Task: estimate the r²SCAN with the gap of HSE06, with independent particles result for InN (indium nitride) (Pnma).
Answer: k (film, λ = 193 nm) 1.20 and refractive index n of the film at 193 nm 2.05

Q: What does r²SCAN+rVV10 with the gap of HSE06, with independent particles give for Na3Se4 (P1)?
A: The k (film, λ = 193 nm) is 1.12 and the refractive index n of the film at 193 nm is 2.19.

Task: estimate the r²SCAN with the gap of HSE06, with independent particles result for FeGa2N3 (I-4m2).
Answer: k (film, λ = 193 nm) 1.25 and refractive index n of the film at 193 nm 2.07

Task: estimate the r²SCAN with the gap of HSE06, with independent particles result for KBa11Ru4H24O3F (P4/m).
Answer: k (film, λ = 193 nm) 1.23 and refractive index n of the film at 193 nm 2.20

Task: estimate the r²SCAN, with independent particles result for LaDyNi3P3O (P4/nmm).
Answer: k (film, λ = 193 nm) 1.52 and refractive index n of the film at 193 nm 2.40

Task: estimate the r²SCAN+rVV10 with the gap of HSE06, with independent particles result for Ag2ZnI4 (silver tetraiodozincate) (I-4).
Answer: k (film, λ = 193 nm) 1.18 and refractive index n of the film at 193 nm 2.46

Q: What does r²SCAN with the gap of HSE06, with independent particles give for SrNb2N4 (P2_1/c)?
A: The k (film, λ = 193 nm) is 1.35 and the refractive index n of the film at 193 nm is 2.17.

Q: What does r²SCAN with the gap of HSE06, with independent particles give for PbBi2O4 (R-3m)?
A: The k (film, λ = 193 nm) is 1.29 and the refractive index n of the film at 193 nm is 1.99.

Task: estimate the r²SCAN with the gap of HSE06, with independent particles result for CsTi2SbO6 (P-1).
Answer: k (film, λ = 193 nm) 1.05 and refractive index n of the film at 193 nm 2.16

Task: estimate the r²SCAN, with independent particles result for SnAs2S2 (R-3m).
Answer: k (film, λ = 193 nm) 2.55 and refractive index n of the film at 193 nm 1.62

Q: What does r²SCAN+rVV10 with the gap of HSE06, with independent particles give for GeNbSbO6 (P3)?
A: The k (film, λ = 193 nm) is 1.37 and the refractive index n of the film at 193 nm is 2.35.

Q: What does r²SCAN+rVV10 with the gap of HSE06, with independent particles give for Mg2Hg2Te3I2 (I-4m2)?
A: The k (film, λ = 193 nm) is 1.68 and the refractive index n of the film at 193 nm is 2.27.

Task: estimate the r²SCAN with the gap of HSE06, with independent particles result for ZnV2O6 (Pbcn).
Answer: k (film, λ = 193 nm) 1.40 and refractive index n of the film at 193 nm 1.97

Q: What does r²SCAN with the gap of HSE06, with independent particles give for CaZnOSe (R3m)?
A: The k (film, λ = 193 nm) is 1.38 and the refractive index n of the film at 193 nm is 2.28.

Q: What does r²SCAN, with independent particles give for LaRuSn3 (Pm-3n)?
A: The k (film, λ = 193 nm) is 2.34, the refractive index n of the film at 193 nm is 1.20 and the layer thickness d (OD = 3, λ = 193 nm) is 47 nm.

Task: estimate the r²SCAN, with independent particles result for TiTaB2 (Amm2).
Answer: k (film, λ = 193 nm) 2.13, refractive index n of the film at 193 nm 2.10 and layer thickness d (OD = 3, λ = 193 nm) 49 nm